Computed values

Crystal	Symmetry	Case	Method	Remark	Formation energy relative to that of H's most stable site (extreme Ni-rich limit, where a native defect costs no energy) [eV]	Formation energy relative to that of H's most stable site (extreme Al-rich limit, where a native defect costs no energy) [eV]	Formation energy relative to that of H's most stable site (chemical potentials midway between their two extremes) [eV]
NiAl	Pm-3m	rearranged defect that began as H on Al's site	r2SCAN meta-GGA	not checked against measurements; a host atom left its site as it relaxed	0.63	2.03	1.14